Crystal & Symmetry & Case & Theory & a-axis length [angstrom] & Unit-cell parameter b [angstrom] & Lattice constant c [angstrom] & ρ$_{calc}$ [g/cm³] & Average distance from each atom to its closest neighbor [angstrom] & Shortest center-to-vertex distance in the Si coordination polyhedron [angstrom] \\
\hline
Hf$_{4}$Sn$_{2}$SiGeO$_{16}$ & Pmmm, orthorhombic & -0.5% [010] uniaxial strain & PBE & 6.277 & 6.672 & 6.735 & 7.700 & 1.959 & 1.852 \\